First-principles data

compound & space group & case & method & result \\
\hline
TaSe2 & - & sheet, +3% uniaxial strain along a shortest lattice vector, other dimensions held & PBEsol & mean distance to the nearest neighbour 2.583 Å; height between the outermost atoms 3.304 Å; shortest distance from Se to its first shell of neighbours 2.583 Å; longest distance from Se to its first shell of neighbours 2.604 Å \\
MgZn4O5 & Cm & +1% biaxial strain in the (100) plane, other dimensions held & r2SCAN & mean distance to the nearest neighbour 1.981 Å; shortest distance from Mg to its first shell of neighbours 1.973 Å; longest distance from Mg to its first shell of neighbours 1.980 Å \\
Co$_{2}$GeSi & No. 4 & +1% uniaxial deformation along [010], cell otherwise fixed & PBE & mean distance to the nearest neighbour 2.345 Å; shortest distance from Si to its first shell of neighbours 2.324 Å; longest distance from Si to its first shell of neighbours 2.856 Å \\
BaRbI$_{3}$ & No. 62 & at the lattice parameters of RbPbI$_{3}$ & PBEsol & mean distance to the nearest neighbour 3.358 Å; mean distance from the Ba site to its 6 nearest neighbours 3.361 Å \\
BeZnSnGeP4 & I-4 & shear strain of +2.25% between the [001] and [110] directions & PBEsol & mean distance to the nearest neighbour 2.248 Å; shortest distance from Be to its first shell of neighbours 2.150 Å; longest distance from Be to its first shell of neighbours 2.179 Å \\
MnFe2 & P-3m1 & -3% biaxial strain in the (0001) plane, other dimensions held & PBEsol & mean distance to the nearest neighbour 2.335 Å; shortest distance from Mn to its first shell of neighbours 2.333 Å; longest distance from Mn to its first shell of neighbours 2.418 Å \\
Ni$_{3}$Pt$_{5}$Ge$_{2}$Si$_{6}$ & No. 6 & +2.4% uniaxial deformation along [100], cell otherwise fixed & PBE & mean distance to the nearest neighbour 2.398 Å; shortest distance from Pt to its first shell of neighbours 2.405 Å; longest distance from Pt to its first shell of neighbours 3.050 Å \\
NiPtGe$_{2}$ & No. 31 & +1% (001) biaxial strain, out-of-plane dimension fixed & r2SCAN & mean distance to the nearest neighbour 2.436 Å; shortest distance from Ge to its first shell of neighbours 2.421 Å; longest distance from Ge to its first shell of neighbours 2.605 Å \\
HfZrTiN3 & Imm2 & +1.6% uniaxial strain along [100], other dimensions held & r2SCAN & mean distance to the nearest neighbour 2.221 Å; shortest distance from Zr to its first shell of neighbours 2.233 Å; longest distance from Zr to its first shell of neighbours 2.311 Å \\
Al$_{4}$P$_{2}$AsSb & No. 111 & -3.6% uniaxial deformation along [110], cell otherwise fixed & PBE & mean distance to the nearest neighbour 2.422 Å; shortest distance from Al to its first shell of neighbours 2.384 Å; longest distance from Al to its first shell of neighbours 2.587 Å \\
RuPdSi4 & R-3m & +1% biaxial strain in the (0001) plane, other dimensions held & PBE & mean distance to the nearest neighbour 2.462 Å; shortest distance from Si to its first shell of neighbours 2.407 Å; longest distance from Si to its first shell of neighbours 2.720 Å \\
TbLaTe6 & - & sheet, +1.6% biaxial strain in its plane & PBEsol & mean distance to the nearest neighbour 3.150 Å; height between the outermost atoms 9.069 Å; shortest distance from Te to its first shell of neighbours 3.109 Å; longest distance from Te to its first shell of neighbours 3.357 Å \\